Calculated properties

Cu2ScGaO4 (space group P-3m1, trigonal), Sn-for-Sc substitution, 1/4 substitution by DFT-PBE => energy of substitution 6.52 eV
WGeSi (space group I4mm), In substituting for Si, 1 in 9 by DFT-PBEsol => energy of substitution 1.88 eV
YAl3N4 (space group P3m1), C substituting for N (site 2 of 4), 1 in 16 by DFT-PBEsol (remark: doubtful: it includes the strain energy of another functional's geometry) => energy of substitution 4.59 eV
Y2Sc2AlN5 (space group R3m, rhombohedral), O-for-N substitution (next to 6 Y), 1/15 substitution by DFT-PBEsol (remark: doubtful) => energy of substitution -3.21 eV